Calculated properties

ωB97M-V//ωB97X-D3(BJ) gives gaseous TiEtCl (name: chloro(ethyl)titanium) (remark: not a one-electron transition, so may not be a spectrum's first strong band) a contribution of titanium 3d atomic orbitals to the molecular orbital that loses an electron on vertical ionization of 93 %, a contribution from outside the free atoms' occupied shells to the orbital emptied by vertical ionisation of 6 % and an RMS radius of the vertically ionized orbital of 1.0 angstrom.

RPBE gives As replacing Si at the (114)[1-10] STGB in C11b WSi2 (area per solute atom of 0.82 nm²) (remark: not checked against measurements) a solute-induced change in the work of separation per solute atom in the Rice-Wang model, lowest-energy site on either fracture surface (negative = embrittling) of -1.36 eV.

HSE06 gives Rh on Si's site in diamond cubic Si [Fd-3m] (charge 0, spin 1/2, about C3v symmetry, nucleus: Si with 1 Rh at 2.34 Å and 3 Si at 2.34 Å, with the most spin) (remark: sensitive to the k-mesh; the isotropic part lacks core polarization) a weakest principal silicon-29 hyperfine coupling of -63.7 MHz, a ²⁹Si hyperfine parameter A2 (principal values ordered by magnitude) of -63.7 MHz and a ²⁹Si A-tensor eigenvalue of greatest magnitude of -148 MHz.

HISS gives amorphous gallium zinc oxide (Ga:Zn = 1:1 in atomic ratio) with interstitial hydrogen (realization no. 6 of the 162-atom cell, electron chemical potential at the CBM, atomic reference ½H2) (remark: a learned potential made the glass; not checked against measurements) a defect formation energy at the lowest-energy site, q = +1 of -0.13 eV and a defect formation energy at the lowest-energy site (q = -1, only the hydride counted for q = -1) of 0.03 eV.

r²SCAN+rVV10 predicts that AlCl3 on the bare Y2O3(111) surface, bixbyite structure (associative (non-dissociative) adsorption at 0.52 nm⁻²) (remark: at best metastable, as a reacted form is lower in r2SCAN+rVV10) has a shortest bond from adsorbate Cl to surface Y of 2.87 angstrom, a shortest bond from adsorbate Al to surface O of 1.73 angstrom and a largest Al-Cl bond length change upon adsorption of 0.151 angstrom.

r²SCAN+rVV10 predicts that the Pt(111)/w-AlN(0001)/Pt(111) capacitor in short circuit (8 cation layers, fcc platinum pseudomorphic to the film, single ferroelectric domain, abrupt junctions) (remark: the same calculation in HSE06 missed its lab check; an electrode reconstructed) has an n-type Schottky barrier with polarisation pointing away from the interface of 3.48 eV, a Φn (P pointing toward the interface) of 3.47 eV, a p-type SBH (polarization away from the interface) of 1.44 eV and a p-type SBH (polarization into the interface) of 1.45 eV.

LC-ωPBE gives an As dangling bond (backed by two Ga and one As) near the interface of Al2O3 on As-terminated GaAs(001) (1.2 Å into the GaAs from interface 1, the upper As-terminated (001) face of GaAs against Al2O3, total charge 0, reaction: As• + H2 → As-H + H) (remark: one path at one site in one model; the dangling bond's spin starts on another atom; a route with other bond changes is lower; the released atom ends up bonded, not free; not checked against measurements) an apparent activation energy relative to the separated neutral dangling bond and gas-phase H2 of 0.37 eV.

LAK on r²SCAN geometries predicts that an O atom (bonded to 1 In and 3 Ga; to 3 Ga without the defect; 2.40 Å from the defect) at an O vacancy holding two H (charge +2; as one H on metal and a hydroxyl; the missing O was bonded to 2 In and 1 Ga; nearest metals Ga at 1.9 Å, In at 2.1 Å, In at 2.2 Å, Ga at 3.2 Å and Ga at 3.2 Å) in amorphous In-Ga-Zn oxide (In:Ga:Zn = 1:3:2) (remark: such values missed their lab check; a learned potential made the glass) has a ¹⁷O quadrupole coupling C_Q (eQV_zz/h) of 3.43 MHz.